{"formula": "o-Hf0.5Zr0.5O2(100) on a-SiO2", "case": "Hf atom (bonded to 6 O at 2.04 to 2.30 Å; 0.9 Å into the orthorhombic Hf0.5Zr0.5O2 from the interface) in a stack", "xc": "HSE06 ΔSCF", "remark": "atoms' shifts narrowly missed their lab check; one small model of the interface; the alloy is an ordered stand-in; the frozen core made Hf's shifts 21% too large in test molecules", "core-level Hf 4f binding-energy shift (relative to the mean line inside the orthorhombic Hf0.5Zr0.5O2) [eV]": 0.60}
{"formula": "m-hafnium dioxide", "case": "nearest-neighbor F_O–Sn_Hf pair, charge +1, on the O site with 3 Hf at 2.04 to 2.14 Å, atom: Hf with 6 O at 2.03 to 2.23 Å and 1 F at 2.16 Å, 2.2 Å from the defect", "xc": "PBEsol ΔSCF on r2SCAN geometries", "remark": "such values missed their lab check, which had only other elements; the frozen core may make Hf's shifts 10 to 20% too large", "core-level Hf 4f binding-energy shift (relative to the perfect crystal) [eV]": 0.50}
{"formula": "monoclinic HfO2(001) on amorphous SiO2", "case": "Hf atom (bonded to 6 O at 1.94 to 2.58 Å; 2.3 Å from the defect's centre; 1.0 Å into the monoclinic HfO2 from the interface) at an O vacancy (charge 0; 2.6 Å into the monoclinic HfO2 from the interface) in a stack", "xc": "HSE06 ΔSCF", "remark": "atoms' shifts narrowly missed their lab check; one small model of the interface; the frozen core made Hf's shifts 21% too large in test molecules", "core-level Hf 4f binding-energy shift (relative to the mean line inside the monoclinic HfO2 without the defect) [eV]": -0.62}
{"formula": "amorphous HfO2 between TiN(001) electrodes with 5.2 more O per nm²", "case": "Hf atom (bonded to 7 O at 2.07 to 2.36 Å; 2.9 Å from the defect's centre; 2.7 Å into the amorphous HfO2 from the electrode's outer plane) at O on N's site (in the electrode's outer plane) in a stack", "xc": "PBEsol ΔSCF on r2SCAN geometries", "remark": "atoms' shifts narrowly missed their lab check; one small model of the interface; the stack has a lower, rebuilt form; the shift's zero is unsure by a few tenths of an eV; the frozen core made Hf's shifts 21% too large in test molecules", "core-level Hf 4f binding-energy shift (relative to the mean line 3 to 5.5 Å from the metal in the amorphous HfO2 without the defect) [eV]": 0.26, "initial-state part of the Hf 4f shift (relative to the mean line 3 to 5.5 Å from the metal in the amorphous HfO2 without the defect) [eV]": 0.46, "final-state (screening) part of the Hf 4f shift (relative to the mean line 3 to 5.5 Å from the metal in the amorphous HfO2 without the defect) [eV]": -0.20}
{"formula": "HfZrO4", "sg": "Pc", "case": "interstitial H next to interstitial H, polar orthorhombic phase, Hf and Zr in alternate (001) planes, charge -2, atom: Hf with 1 H at 2.02 Å and 7 O at 2.06 to 2.26 Å, 2.0 Å from the defect", "xc": "r2SCAN ΔSCF", "remark": "such values missed their lab check, which had only other elements; the frozen core may make Hf's shifts 10 to 20% too large", "core-level Hf 4f binding-energy shift (relative to the perfect crystal) [eV]": -0.58, "initial-state part of the Hf 4f shift (relative to the perfect crystal) [eV]": -0.47, "final-state (screening) part of the Hf 4f shift (relative to the perfect crystal) [eV]": -0.11}
{"formula": "all-amorphous HfO2-on-Al2O3 stack", "case": "Hf atom (bonded to 5 O at 1.94 to 2.13 Å; 4.3 Å into the amorphous HfO2 from the interface) in a stack", "xc": "PBEsol ΔSCF on HSE06 geometries", "remark": "atoms' shifts narrowly missed their lab check; one small model of the interface; the frozen core made Hf's shifts 21% too large in test molecules", "core-level Hf 4f binding-energy shift (relative to the mean line inside the amorphous HfO2) [eV]": 0.01, "initial-state part of the Hf 4f shift (relative to the mean line inside the amorphous HfO2) [eV]": -0.08, "final-state (screening) part of the Hf 4f shift (relative to the mean line inside the amorphous HfO2) [eV]": 0.09}
{"formula": "indium gallium zinc oxide", "sg": "#10", "case": "nearest-neighbor Hf_In–O_i pair, Ga and Zn ordered in rows, charge -1, on the O site with 1 Zn at 1.98 Å and 3 In at 2.15 to 2.17 Å and the In site with 6 O at 2.15 to 2.21 Å, atom: Hf with 7 O at 2.04 to 2.26 Å, part of the defect", "xc": "HSE06 ΔSCF on r2SCAN geometries", "remark": "such values missed their lab check, which had only other elements; the frozen core may make Hf's shifts 10 to 20% too large", "core-level Hf 4f binding-energy shift (relative to Hf on Ga's site at charge +1) [eV]": -0.77}
{"formula": "all-amorphous HfO2-on-In2O3 stack", "case": "Hf atom (bonded to 6 O at 1.96 to 2.47 Å; 3.4 Å from the defect's centre; 1.0 Å into the amorphous HfO2 from the interface) at an O vacancy with added NH (charge +2; 1.3 Å into the amorphous In2O3 from the interface) in a stack", "xc": "r2SCAN ΔSCF on HSE06 geometries", "remark": "atoms' shifts narrowly missed their lab check; one small model of the interface; includes a wider rearrangement of the stack; the frozen core made Hf's shifts 21% too large in test molecules", "core-level Hf 4f binding-energy shift (relative to the mean line inside the amorphous HfO2 without the defect) [eV]": 0.09}